{"formula": "anatase TiO2", "sg": "I41/amd", "case": "Mg on Ti's site, net spin 2 μB at charge +2 and 1 μB at charge +1", "xc": "HISS", "remark": "the same atoms are lower as another defect", "ΔQ (+2/+1) [amu^½ Å]": 2.38, "maximum atomic displacement between charge states +2 and +1 [Å]": 0.18}
{"formula": "W(NtBu)2(NMe2)2 adsorbed on bare GaAs(110)", "case": "coverage 0.55 per nm², intact", "xc": "r²SCAN+rVV10", "E_def,surf [eV]": 0.41, "E(adsorbate in adsorbed geometry) − E(relaxed free adsorbate) [eV]": 0.50, "adsorbate-surface interaction energy relative to the deformed fragments [eV]": -2.37, "non-local van der Waals contribution to the adsorption energy [eV]": -0.79}